## Rh3Sn4 (space group R-3m), (10-11) surface, 3.5 Å film
DFT-PBEsol results
specific surface energy: 1.04 J m-2

## V3SiC (space group Pnma), (001) surface, 5.6 Å film
rev-vdW-DF2 results
remark: doubtful: it includes the strain energy of another functional's geometry
specific surface energy: 3.04 J m-2

## As1 Ga1 Na1 (001) surface (space group #12), t<sub>film</sub> = 7.1 Å
HISS results
remark: doubtful: it includes the strain energy of another functional's geometry
specific surface energy: 0.23 J m-2

## C4 Si1 Ta2 Ti1 (11-20) surface (space group #156), t<sub>film</sub> = 6.5 Å
r²SCAN+SOC results
remark: doubtful: it includes the strain energy of another functional's geometry
specific surface energy: 2.09 J m-2

## Co1 Rh2 Ru1 (110) surface (space group #123), t<sub>film</sub> = 5.6 Å
DFT (LDA) results
remark: doubtful: it includes the strain energy of another functional's geometry
specific surface energy: 3.18 J m-2

## Hf2NiZnN (space group P4/nmm), (100) surface, 11.9 Å film
r²SCAN+SOC results
remark: doubtful: it includes the strain energy of another functional's geometry
specific surface energy: 1.74 J m-2

## MgIn2Se4 (space group I-42m), (101) surface, 20.7 Å film
DFT (LDA) results
remark: doubtful: it includes the strain energy of another functional's geometry
specific surface energy: 0.54 J m-2

## Mg4 Sr5 Zn1 (101) surface (space group #123), t<sub>film</sub> = 11.9 Å
DFT-PBEsol results
specific surface energy: 0.62 J m-2

## Pb1 Se5 Sn4 (100) surface (space group #12), t<sub>film</sub> = 6.1 Å
DFT-PBEsol results
remark: doubtful: the cells may differ in a second way, such as a distortion that only some of them made, so their differences needn't come from the stated change
specific surface energy: 0.44 J m-2

## Br1 I1 K1 Rb1 (110) surface (space group #123), t<sub>film</sub> = 10.4 Å
DFT (LDA) results
remark: doubtful: it includes the strain energy of another functional's geometry
specific surface energy: 0.15 J m-2

## Al1 Pd1 Zr2 (110) surface (space group #123), t<sub>film</sub> = 6.4 Å
r²SCAN+D3(BJ) results
specific surface energy: 1.93 J m-2

## LaCN2F (space group Cmcm), (100) surface, 7.7 Å film
DFT (LDA) results
remark: doubtful: it includes the strain energy of another functional's geometry
specific surface energy: 0.79 J m-2

## Hg3 Se4 Sn1 (100) surface (space group #121), t<sub>film</sub> = 12.5 Å
DFT-PBEsol results
specific surface energy: 0.28 J m-2

## Mg2 Sc1 Y3 (101) surface (space group #123), t<sub>film</sub> = 13.9 Å
hybrid DFT (HSE06) results
remark: doubtful: it includes the strain energy of another functional's geometry
specific surface energy: 1.03 J m-2

## Mo1 Ta3 W2 (010) surface (space group #65), t<sub>film</sub> = 13.6 Å
AM05 results
remark: doubtful: it includes the strain energy of another functional's geometry
specific surface energy: 3.26 J m-2

## As1 Cu1 Zr4 (101) surface (space group #124), t<sub>film</sub> = 4.1 Å
MACE-MPA-0 (machine-learned potential) results
specific surface energy: 1.48 J m-2

## Co2Si3 (space group P-3m1), (0001) surface, 13.9 Å film
PBEsol+SOC results
remark: doubtful: it includes the strain energy of another functional's geometry
specific surface energy: 1.73 J m-2

## Al3 Mn1 Rh2 (110) surface (space group #123), t<sub>film</sub> = 8.3 Å
BLYP results
remark: doubtful: it includes the strain energy of another functional's geometry
specific surface energy: 1.21 J m-2

## Lu1 Pb2 (100) surface (space group #139), t<sub>film</sub> = 9.6 Å
r²SCAN+SOC results
specific surface energy: 0.70 J m-2

## La2 Pd1 Ru1 (110) surface (space group #225), t<sub>film</sub> = 10.1 Å
optB88-vdW results
remark: doubtful: it includes the strain energy of another functional's geometry
specific surface energy: 1.10 J m-2

## LaPtGe3 (space group I4mm), (100) surface, 4.5 Å film
DFT (r2SCAN) results
specific surface energy: 0.84 J m-2

## Ga2 Ir1 Ti5 (100) surface (space group #139), t<sub>film</sub> = 6.8 Å
DFT (r2SCAN) results
specific surface energy: 1.95 J m-2

## Cd2 K1 Na1 Sb2 (11-20) surface (space group #164), t<sub>film</sub> = 9.6 Å
r²SCAN+rVV10 results
remark: doubtful: it includes the strain energy of another functional's geometry
specific surface energy: 0.41 J m-2

## Bi1 Sn2 Sr2 (110) surface (space group #65), t<sub>film</sub> = 8.7 Å
vdW-DF results
remark: doubtful: it includes the strain energy of another functional's geometry
specific surface energy: 0.52 J m-2